{"formula": "Zr4C2AsSe", "sg": "P-6m2", "xc": "DFT (PBEsol)", "bulk modulus [GPa]": 170}
{"formula": "Al2Se5", "sg": "I4/m", "case": "uniaxially strained by +1% along [100]", "xc": "PET-MAD-S 1.6 (machine-learned potential)", "atomic volume [Å^3/atom]": 25.5}
{"formula": "Co3PtSi4", "sg": "R3", "case": "at the lattice parameters of Co3NiSi4", "xc": "MS2", "density of states N(E) averaged over approximately EF ± 0.2 eV [states/eV per atom]": 0.404}
{"formula": "ZnP2", "sg": "P6_3/mmc", "case": "at the lattice parameters of HgP2", "xc": "DFT (PBEsol)", "density of states N(E) averaged over approximately EF ± 0.2 eV [states/eV per atom]": 0.144}